{"compound": "orthorhombic Mg2SnZnO4", "space_group": "Cmmm, orthorhombic", "method": "DFT (PBE)", "remark": "doubtful: it includes the strain energy of another functional's geometry", "energy of mixing from Mg3ZnO4 and Sn3ZnO4 in the Cmmm structure [meV/atom]": 150.5}